DFT results

Formula  Functional  Remark  Result
C on S's site beside a vacancy of S across the layer in free-standing monolayer 2H-MoS2  r2SCAN+rVV10  not checked against measurements  formation energy when neutral (from graphite and α-S) 5.56 eV
CH on Se's site in free-standing monolayer 2H-WSe2  r2SCAN+rVV10  depends on the cell's size; a lower bound, as the guest's own compounds aren't counted; not checked against measurements  zero-charge formation energy under tungsten-rich conditions, with carbon from graphite and hydrogen from H2 gas 1.24 eV; zero-charge formation energy under selenium-rich conditions, with carbon from graphite and hydrogen from H2 gas 2.05 eV
Ti on W's site in free-standing monolayer 2H-WS2  HSE06  not checked against measurements  formation energy of the neutral defect relative to bulk hcp Ti and bulk bcc W -0.25 eV